{"formula": "Ni3Al7", "sg": "Im-3m", "xc": "r²SCAN", "spectral position of the reflectivity minimum [nm]": 490, "R_min at the reflectivity dip [%]": 55}
{"formula": "rhombohedral GaPt3Sc4", "sg": "R-3m, no. 166", "xc": "r²SCAN", "spectral position of the reflectivity minimum [nm]": 440, "R_min at the reflectivity dip [%]": 28}
{"formula": "orthorhombic ZrMg2", "sg": "Cmcm, no. 63", "xc": "r²SCAN", "spectral position of the reflectivity minimum [nm]": 550, "R_min at the reflectivity dip [%]": 62}
{"formula": "B2 PtZr", "xc": "r²SCAN", "spectral position of the reflectivity minimum [nm]": 430, "R_min at the reflectivity dip [%]": 16}
{"formula": "tetragonal Ga3AgY", "sg": "I-4m2, no. 119", "xc": "r²SCAN", "spectral position of the reflectivity minimum [nm]": 570, "R_min at the reflectivity dip [%]": 52}
{"formula": "cubic In12PdSc4", "sg": "Im-3m, no. 229", "xc": "r²SCAN", "spectral position of the reflectivity minimum [nm]": 400, "R_min at the reflectivity dip [%]": 57}
{"formula": "tetragonal CoPrSi", "sg": "P4/nmm, no. 129", "xc": "r²SCAN", "spectral position of the reflectivity minimum [nm]": 440, "R_min at the reflectivity dip [%]": 37}
{"formula": "orthorhombic Zr4C2Sb", "sg": "Cmcm, no. 63", "xc": "r²SCAN", "spectral position of the reflectivity minimum [nm]": 510, "R_min at the reflectivity dip [%]": 40}
{"formula": "CaYNi2As2", "sg": "P-3m1", "xc": "r²SCAN", "spectral position of the reflectivity minimum [nm]": 620, "R_min at the reflectivity dip [%]": 38}
{"formula": "rhombohedral Au2Co3Ta2", "sg": "R-3m, no. 166", "xc": "r²SCAN", "spectral position of the reflectivity minimum [nm]": 460, "R_min at the reflectivity dip [%]": 49}
{"formula": "tetragonal RuCo3Hf4", "sg": "I4/mmm, no. 139", "xc": "r²SCAN", "spectral position of the reflectivity minimum [nm]": 650, "R_min at the reflectivity dip [%]": 42}
{"formula": "ScMg2In5", "sg": "I4/mmm", "xc": "r²SCAN", "spectral position of the reflectivity minimum [nm]": 430, "R_min at the reflectivity dip [%]": 71}